First-principles data

Formula  Space group  System  Method  Remark  Result
L10 NiFe  P4/mmm  (110) surface, 8.7 Å film  WC  -  mean density of states in a window of roughly ±0.2 eV centred on EF 0.878 states/eV per atom; DOS spin polarization near EF -54.63 %; largest atomic spin magnetic moment 2.899 μB
CuSnO2  P4mm  sheet, 2 layers  PBEsol  doubtful  mean density of states in a window of roughly ±0.2 eV centred on EF 0.332 states/eV per atom
hcp lutetium  -  (0001) surface plane, 13.4 Å thick film  r²SCAN+SOC  -  mean density of states in a window of roughly ±0.2 eV centred on EF 2.118 states/eV per atom
Fe2GeSi  Pmn21  (010) surface plane, 11.0 Å thick film  PBEsol  -  mean density of states in a window of roughly ±0.2 eV centred on EF 0.706 states/eV per atom; DOS spin polarization near EF -31.86 %; largest atomic spin magnetic moment 2.031 μB
TaMo2  Fmmm  (100) surface plane, 7.9 Å thick film  PBEsol  -  mean density of states in a window of roughly ±0.2 eV centred on EF 1.126 states/eV per atom
Li3InGa  R3m  -  PBEsol  -  mean density of states in a window of roughly ±0.2 eV centred on EF 0.211 states/eV per atom
Au3AgIn  P3m1  (11-20) surface plane, 9.2 Å thick film  PBEsol  doubtful  mean density of states in a window of roughly ±0.2 eV centred on EF 0.372 states/eV per atom
InTe  P63/mmc  (10-10) surface, 11.2 Å film  LDA  doubtful  mean density of states in a window of roughly ±0.2 eV centred on EF 0.370 states/eV per atom